Calculated properties

AlMe3 adsorbed on β-Si3N4(10-10) with 4.5 NH2 and 4.5 NH per nm², coverage 0.76 per nm², intact
functional: RPBE-D3//r²SCAN+rVV10
remark: not checked against measurements; counts from the monomer, though the vapour can be largely dimers
E_ads (negative for stable adsorption): -1.47 eV

HfCp2Cl2 adsorbed on 4H-SiC(0001), with one OH on each top Si atom, molecularly adsorbed at 1.02 per nm²
functional: r²SCAN+rVV10
remark: an idealized termination
sum of the net atomic Bader charges over the adsorbate: 0.01 e
vacuum energy level shift on adsorption: 0.28 eV

Mo(N(CH3)2)(NH2) adsorbed on Mo/N-terminated β-Mo2N(001)
functional: rev-vdW-DF2
Bader net charge Q_ads: -0.43 e
Δφ on adsorption at 1.08 nm² per adsorbate: -0.70 eV
highest-frequency harmonic mode of the adsorbate: 3402 cm⁻¹

α-Al2O3, C(Al)–V(Al), charge -1, spin 1/2, about C1 symmetry, nucleus: Al with 6 O at 1.89 to 1.95 Å, part of the defect, 5.84 Å from the atom with the most spin
functional: r²SCAN on HSE06 geometries
remark: the isotropic part lacks core polarization
a_iso(²⁷Al): -0.02 MHz
²⁷Al anisotropic hyperfine constant b (A∥ = a + 2b): 0.10 MHz

TiO2 (rutile), (101) film strained by 50% of its lattice mismatch with WO2, P1 phase
functional: r²SCAN+rVV10
remark: not checked against measurements; its symmetry isn't settled
strain energy relative to the unstrained cell: 38.5 meV per formula unit
½(σ11 + σ22) in the film plane (positive when tensile): 7.5 GPa
in-plane misfit strain from the basal lattice constant (tensile positive): 3.31 %
c-parameter misfit strain imposed on the film plane (+ tensile, − compressive): -3.03 %

zinc blende InP, Bi(In) center
functional: r²SCAN+rVV10
shortest Bi–P bond length, q = +1: 2.69 Å
distance of the Bi atom from the lattice site, charge +1: 0.02 Å
shortest Bi–P bond length, q = 0: 2.71 Å
distance of the Bi atom from the lattice site, charge 0: 0.21 Å

adsorbate-free Ru (0001) facet, surface Ru atom (bonded to 9 Ru, and to Cl and Mo of the adsorbate; 0.1 Å above the adsorbate-free surface's top heavy atom) beside reacted MoOCl4 (split into ClMoO (on Ru) and 3 × Cl (on Ru)), adsorbed at a surface density of 0.99 × 10¹⁴ per cm²
functional: r²SCAN+rVV10
remark: other products may be lower
shortest Ru–Ru bond: 2.62 Å
maximum Ru–Ru bond length: 2.87 Å
r(Ru_surf–Cl_ads): 2.47 Å
r(Ru_surf–Mo_ads): 2.50 Å

D022 TaNi3 (I4/mmm, no. 139)
functional: GGA-PBEsol
remark: not checked against measurements
areal ballistic conductance for transport normal to the (001) plane: 0.505 ×10¹⁵ S/m²
areal ballistic conductance for transport normal to the (100) plane: 0.567 ×10¹⁵ S/m²
areal ballistic conductance for transport normal to the (110) plane: 0.617 ×10¹⁵ S/m²
areal ballistic conductance for transport normal to the (101) plane: 0.555 ×10¹⁵ S/m²
areal ballistic conductance for transport normal to the (111) plane: 0.603 ×10¹⁵ S/m²
orientation-averaged ballistic conductance per unit area: 0.566 ×10¹⁵ S/m²

amorphous BN with sp² bonding, one N2 molecule, at one cell's bottleneck, in a ring of 8 B and 8 N atoms, centred 2.1 Å from the nearest atom of the undisturbed glass, closest contact N to B 1.97 Å
functional: r²SCAN on r²SCAN+rVV10 geometries
remark: not checked against measurements; the glass is a bond-switching model; for the intact gas, which may also react with the glass
bottleneck energy of the easiest permeation path through the glass, relative to the permeant in vacuum: 1.91 eV
migration barrier from the lowest-energy site to the highest saddle point on the most favorable path through the glass: 1.54 eV

GaSb (F-43m), Sb on Ga's site at the intrinsic stacking fault on (111), charge 0
functional: PBEsol on r²SCAN geometries
remark: not checked against measurements
E_seg at the site nearest the fault plane, negative for binding: -0.213 eV

clean a-InGaZnO4 slab, Cl atom (bonded to Ti, and to Ga of the surface) of intact adsorbed TiCl4, adsorbed at a surface density of 0.86 × 10¹⁴ per cm²
functional: PBEsol ΔSCF on r²SCAN+rVV10 geometries
remark: its lab check passed, but had no case like this; one small patch, and a learned potential made the glass
binding energy Eb of the chlorine 2p3/2 level with respect to the vacuum level of the surface without adsorbates (calibrated to one measured line): 204.67 eV

bare Ru(0001) versus methylated amorphous SiO2 (a model of SiOCH), with 2.8 Si-CH3 and 1.4 OH per nm², initial uptake of bis(2,4-dimethylpentadienyl)ruthenium after the inhibitor aniline (100 Pa; a layer with a one-molecule gap in each cell wherever it stays), precursor at 10 Pa
functional: transition-state theory on optB88-vdW//r²SCAN+rVV10 (no better than guessing on published processes)
remark: r2SCAN+rVV10 missed its lab check on sticking probabilities; first steps on ideal surfaces, not a film's selectivity; one patch of a glass that a learned potential made; the slab may have a lower form; this approach missed its lab check on selectivity; uptake on Ru(0001) may be too high; uptake on SiOCH is rough
decadic logarithm of the uptake rate ratio r(Ru(0001))/r(SiOCH) at 150 °C: 7.7
decadic logarithm of the uptake rate ratio r(Ru(0001))/r(SiOCH) at 250 °C: 7.0
decadic logarithm of the uptake rate ratio r(Ru(0001))/r(SiOCH) at 350 °C: 6.6

Pca2₁ Hf0.5Zr0.5O2 with an uncompensated oxygen-vacancy concentration of 3.12% of the O sublattice, film orientation (111), 0% biaxial strain, Hf16Zr16O62 simulation cell, one quasi-random structure
functional: DFT-LDA
remark: not checked against measurements
mean static dielectric constant at fixed strain: 22.8
static dielectric constant perpendicular to the film plane at constant strain: 22.7
direction-averaged optical permittivity: 5.83
static k value along the long a-axis at fixed strain: 20.5
low-frequency dielectric constant along [010], clamped cell: 24.9
static dielectric constant parallel to the polarization axis c at constant strain: 22.9

the reaction Al(CH3)Cl2* → AlCl2* + CH3* on Rh(211)
functional: rev-vdW-DF2
remark: this method puts whole depositions too far uphill
reaction energy with each species adsorbed separately: -0.52 eV

clean (100) facet of TiN, ordered monolayer of the phosphonic acid C6H7O3P (R-PO(OH)2 → RPO3* + H2, R = phenyl), 3.74 molecules per square nanometre, with 1 in the computational cell
functional: rev-vdW-DF2
remark: this kind of calculation missed its lab check
film thickness from the topmost atom of the uncoated substrate to the topmost atom of the monolayer, ignoring hydrogen: 7.0 Å

yttrium and tantalum co-doped tetragonal-phase Hf0.5Zr0.5O2 (P42/nmc), at 12.5% and 12.5% of cation sites, respectively, 0 GPa, Hf12Zr12Y4Ta4O64 quasirandom supercell, single configuration
functional: DFT-LDA
remark: not checked against measurements
calculated E_gap (counting any defect levels): 3.74 eV

aqueous [Ir(OH)6]²⁻, octahedral, doublet
functional: B3LYP-D4/C-PCM with no outer waters
O–H distance for the bond involving the most positive hydrogen atom: 0.970 Å
ZPE correction: 208.0 kJ mol⁻¹
harmonic wavenumber of the symmetric Ir–ligand stretch: 589 cm⁻¹
coordination number of iridium: 6

the gas-phase dissociation CoCp(CO)(N2) → CoCp(CO) + N2
functional: B2GP-PLYP-D3(BJ)//ωB97X-D3(BJ)
remark: not checked against measurements; a ground state's spin is unsure
bond dissociation energy (BDE) at 0 K: 1.09 eV

low-k organosilicate glass (SiCOH) with a 1:1 CH3:Si ratio (Si22C22O33H66 supercell), reaction Si-CH3 + NH3 → Si-NH2 + CH4 of one molecule with one Si-CH3 bond, single typical site: bond length 1.84 Å, Si under attack with 3 O and 1 C neighbors, departing C with 3 H and 1 Si neighbors and angles to the bond of 109°, 111° and 113°
functional: rev-vdW-DF2 on r²SCAN+rVV10 geometries
remark: barely checked against measurements; the glass is a bond-switching model; other bonds change too; probably about 0.2 eV too low, to judge by coupled cluster on molecules; includes the molecule's move from another atom, where it may react more easily
activation energy Ea from the lowest-energy pre-reaction state at the bond: 1.80 eV

zircon (ZrSiO4), V(Zr) center, charge +1, spin 1/2, about C1 symmetry, nucleus: O with 1 Si at 1.63 Å and 2 Zr at 2.11 to 2.32 Å, 2.77 Å from the atom with the most spin
functional: r²SCAN on HSE06 geometries
remark: the state is in doubt; in a test radical the isotropic part was over 25% off the all-electron value
a_iso(¹⁷O): -7.34 MHz
b(¹⁷O) in A∥ = a + 2b: -6.66 MHz

polar orthorhombic (space group No. 29) HfO2 with Ce on 6.25% of cation sites, the dopants arranged to fill adjacent cation planes normal to c in turn, uniform P → −P switching, O through the cation planes via Pbcm, unstressed Hf30Ce2O64 cell
functional: DFT-LDA
remark: not checked against measurements
ferroelectric switching barrier: 161.2 meV per formula unit
energy difference between the reversed and initial states at fixed dopant positions: -0.1 meV per formula unit
spontaneous polarization Ps (half the switched charge along c): 68.9 μC cm⁻²

diamond cubic Si (Fd-3m), Ge on Si's site next to a vacancy of Si, net spin 1 μB at charge -1 and 0 μB at charge -2, in a metastable form at charge -1
functional: r²SCAN
remark: one charge would lose its carrier to a band; such values missed their lab check
relaxation energy in charge state -1, from the equilibrium geometry of charge state -2: 0.19 eV
relaxation energy in charge state -2, from the equilibrium geometry of charge state -1: 0.28 eV

polar orthorhombic (Pca21) HfO2 with Gd on 6.25% of the cation sites and compensating vacancies on 1.56% of the O sites, (001) film at -1% biaxial strain, one quasi-random Hf30Gd2O63 cell
functional: GGA-PBEsol
remark: not checked against measurements
mean static dielectric constant at fixed strain: 21.7
static dielectric constant perpendicular to the film plane at constant strain: 22.8
direction-averaged optical permittivity: 5.09
static k value along the long a-axis at fixed strain: 19.3
low-frequency dielectric constant along [010], clamped cell: 23.1
static dielectric constant parallel to the polarization axis c at constant strain: 22.8

NbF2 + Cl⁻ channel of DEA to gaseous NbF2Cl
functional: r²SCAN-D4//ωB97X-D3(BJ)
remark: not checked against measurements
thermodynamic threshold energy at 0 K: 0.86 eV

Mo(110) (clean surface), ordered monolayer of the thiol C6H5F9S (R-SH → RS* + ½ H2, R = 1H,1H,2H,2H-perfluorohexyl), 2.86 molecules per square nanometre, with 1 in the computational cell
functional: rev-vdW-DF2
remark: not checked against measurements
ΔE_rxn per molecule (vs uncoated surface + gas, negative if favourable): -2.92 eV
areal reaction energy ΔE/A (uncoated surface and gas as reference, ΔE < 0 favorable): -8.4 eV/nm²
φ (uncoated substrate): 4.83 eV

amorphous SiO2 with 4.1 OH per nm², etch step (*O)SiF3 + COF2(g) → *OCOF + SiF4(g) (COF2 breaking the last Si-O back bond; once the site has reacted with 2 HF), at the Si that starts bonded to F at 1.56, F at 1.57, F at 1.57 and O at 1.60 Å, whose 1.60 Å bond breaks, 1.45 nm² cell
functional: transition-state theory on HSE06-D3(BJ)//r²SCAN+rVV10
remark: r2SCAN+rVV10 missed its lab check on barriers; one patch of a glass that a learned potential made; one site of one small amorphous model; the surface is metastable, as it has a lower form
log10 reaction rate (s⁻¹ per free site, from gas, 1 Torr, 25 °C): -26.1
log10 reaction rate (s⁻¹ per free site, from gas, 1 Torr, 250 °C): -14.8
log10 reaction rate (s⁻¹ per free site, from gas, 1 Torr, 600 °C): -8.6
log10(k/s⁻¹) for barrier crossing from the adsorbed state at 25 °C: -21.3
log10(k/s⁻¹) for barrier crossing from the adsorbed state at 250 °C: -7.6
log10(k/s⁻¹) for barrier crossing from the adsorbed state at 600 °C: -0.2

NiO/Ni(111)
functional: rev-vdW-DF2
shortest bond between an Ni atom of the adsorbate and an Ni atom of the surface: 2.27 Å
closest O(ads)–Ni(surf) contact: 1.89 Å
Ni-O bond length of the adsorbed species: 1.89 Å

gas-phase reaction SnMe2F2 → SnMeF2 + Me
functional: PBE0-D3(BJ)
bond dissociation enthalpy at 298 K: 280.5 kJ mol⁻¹
molar reaction entropy Δ_rS_m at 298 K and 1 bar: 161 J/(mol K)

gas-phase dissociation Si(SiMe3)F3 → Si(SiMe3)F2 + F
functional: r²SCAN-D4//ωB97X-D3(BJ)
remark: not checked against measurements
bond dissociation energy (BDE) at 0 K: 6.70 eV

CH3OH(ads) → CH3(ads) + OH(ads) on Pt(111)
functional: optB88-vdW//rev-vdW-DF2
remark: not checked against measurements
reaction energy with each species adsorbed separately: 0.25 eV

first transition state in the aqueous cleavage of the Si-H bond of Si(GeH3)2(SiH3)-H (a cluster model of SiGe) by OH⁻, 3 further explicit waters, etchant at 1 mol/L, associative path; at this point: Si-O forms
functional: ωB97M-V/SMD//B3LYP-D4
WBI(Si–H_leaving): 0.94
IAO charge on the central Si atom: 0.24 e
IAO charge on the leaving H: -0.12 e
Si-O WBO (bond being formed): 0.14

the first transition state in the aqueous cleavage of the Si-O bond of SiF2-O in the ring SiF2O(SiH2O)2 (a cluster model of strained SiO2) by HF2⁻, 3 further explicit waters, etchant at 1 mol/L, associative path; at this point: Si-F forms
functional: ωB97M-V/SMD//B3LYP-D4
WBI(Si–O_leaving): 0.73
IAO charge on the central Si atom: 2.02 e
IAO charge on the leaving O: -1.02 e
Si-F WBO (bond being formed): 0.17